Relaxed structures from a DFT study of Mo substituting for Si at the (211) twin boundary in C11b WSi2

They can include metastable forms and reference structures, such as a clean host or a free molecule. Learned potentials proposed many of the starting structures, and made any amorphous part.

A slab (MoSi107W54), relaxed in r2SCAN with the first 27 atoms held:
162
Lattice="9.3358 3.9674 0 -2.8725 7.9348 0 0 0 38.05" pbc="T T F"
Si 0.029 4.459 16.328
Si 7.211 4.459 16.328
Si 2.183 8.426 16.328
W 5.057 3.091 16.752
W 0.03 7.058 16.752
W 7.212 7.058 16.752
Si 2.868 1.698 17.099
Si 5.023 5.665 17.099
Si 7.177 9.633 17.099
W 0.805 2.892 18.322
Si 3.208 4.113 18.301
Si 0.98 5.388 18.327
Si 8.161 5.387 18.327
W 2.959 6.859 18.322
Si -1.819 8.081 18.301
Si 5.363 8.081 18.301
Si 3.134 9.355 18.327
W 5.113 10.826 18.322
Si 2.838 1.694 19.545
Si 4.993 5.662 19.545
Si 7.147 9.629 19.545
W 5.024 3.082 19.888
W -0.003 7.05 19.888
W 7.179 7.05 19.888
Si 0.002 4.45 20.311
Si 7.183 4.449 20.311
Si 2.156 8.417 20.311
Si 1.235 6.334 6.494
Si 8.416 6.334 6.494
Si 3.39 10.301 6.494
W -0.725 4.82 7.056
W 6.456 4.82 7.056
W 1.429 8.788 7.056
Si 4.274 3.495 7.412
Si -0.753 7.463 7.412
Si 6.428 7.463 7.412
Si 2.178 2.006 7.845
Si 4.332 5.974 7.845
Si 6.487 9.941 7.845
W 0.004 0.661 8.36
W 2.158 4.628 8.36
W 4.313 8.596 8.36
Si 0.028 3.203 8.729
Si 7.21 3.204 8.729
Si 2.183 7.171 8.729
Si 0.005 5.777 9.273
Si 7.186 5.777 9.273
Si 2.159 9.744 9.273
W 5.041 4.365 9.783
W 0.014 8.333 9.783
W 7.196 8.333 9.783
Si 2.884 2.961 10.197
Si -2.143 6.928 10.197
Si 5.039 6.928 10.197
Si 0.731 1.538 10.644
Si 2.886 5.505 10.644
Si 5.04 9.473 10.644
W 0.737 4.107 11.154
W 7.919 4.107 11.154
W 2.892 8.075 11.154
Si 5.769 2.705 11.621
Si 0.742 6.672 11.621
Si 7.923 6.672 11.621
Si -1.421 5.254 12.089
Si 5.761 5.254 12.089
Si 0.734 9.221 12.089
W 3.608 3.849 12.566
W -1.418 7.817 12.566
W 5.763 7.817 12.566
Si 1.462 2.451 13.046
Si 3.617 6.418 13.046
Si 5.771 10.386 13.046
Si 1.448 4.995 13.47
Si 8.629 4.996 13.47
Si 3.602 8.963 13.47
W -0.699 3.582 13.981
W 6.483 3.582 13.981
W 1.456 7.549 13.981
Si 4.332 2.186 14.457
Si -0.694 6.154 14.457
Si 6.487 6.154 14.457
Si 4.301 4.723 14.888
Si -0.726 8.69 14.888
Si 6.455 8.69 14.888
W 2.158 3.326 15.372
W 4.313 7.293 15.372
W 6.467 11.261 15.371
Si 0.05 1.916 15.87
Si 2.204 5.884 15.87
Si 4.358 9.851 15.87
Si 0.023 1.91 20.769
Si 2.177 5.877 20.769
Si 4.331 9.845 20.769
W 2.13 3.317 21.282
W 4.284 7.285 21.281
W 6.439 11.252 21.281
Si 4.271 4.712 21.75
Si 6.425 8.681 21.749
Si -0.756 8.68 21.752
Si 4.303 2.176 22.184
Si -0.724 6.144 22.184
Si 6.457 6.144 22.183
W -0.732 3.573 22.66
W 6.45 3.572 22.659
W 1.422 7.538 22.66
Si 1.415 4.989 23.166
Si 8.598 4.988 23.166
Si 3.569 8.957 23.168
Si 1.431 2.445 23.59
Si 3.587 6.411 23.588
Si 5.741 10.38 23.588
W 3.58 3.843 24.089
W -1.447 7.81 24.087
W 5.734 7.81 24.085
Si -1.453 5.241 24.559
Si 5.733 5.239 24.559
Si 0.703 9.206 24.559
Si 5.733 2.701 25.027
Si 0.704 6.669 25.03
Si 7.886 6.664 25.019
W 0.703 4.102 25.489
W 7.886 4.101 25.485
W 2.856 8.07 25.48
Si 0.705 1.538 25.966
Si 2.863 5.506 25.959
Si 5.017 9.471 25.958
Si 2.865 2.958 26.435
Si 5.016 6.922 26.43
Si -2.152 6.919 26.453
W 5.013 4.358 26.898
W -0.005 8.332 26.898
W 7.162 8.312 26.887
Si -0.026 5.746 27.414
Si 7.157 5.753 27.396
Si 2.147 9.731 27.4
Si -0.024 3.215 27.86
Si 7.168 3.209 27.86
Si 2.122 7.171 27.86
W -0.016 0.656 28.286
W 2.157 4.607 28.281
W 4.288 8.582 28.273
Si 2.137 2.074 28.79
Si 4.297 6.032 28.779
Si 6.442 9.977 28.767
Si 4.323 3.469 29.332
Si 6.457 7.412 29.311
Mo -0.684 7.437 29.497
W -0.73 4.867 29.715
W 6.454 4.878 29.673
W 1.445 8.862 29.718
Si -0.75 2.275 30.229
Si 3.623 10.204 30.245
Si 1.492 6.213 30.267
Si 1.404 3.762 30.66
Si 8.533 3.777 30.691
Si 3.573 7.724 30.654
W 3.584 5.087 31.012
W 5.742 9.037 31.005
W 1.39 1.145 31.074
Si 5.562 6.574 31.538
Si 3.399 2.668 31.629
Si -1.813 6.656 31.799
